LiPd4Cd8 in I4/mmm, element: Li; r²SCAN, harmonic; lowest zone-centre optical mode frequency calculated with r2SCAN (negative if imaginary): -83 cm-1; r2SCAN maximum zone-center phonon frequency without the nonanalytic correction: 225 cm-1; min. cell-doubling phonon freq. (r2SCAN, imaginary as negative): -82 cm-1; wavenumber of the largest imaginary mode at the r²SCAN level (written as negative, 0 if absent): -83 cm-1; ω_max (r2SCAN): 225 cm-1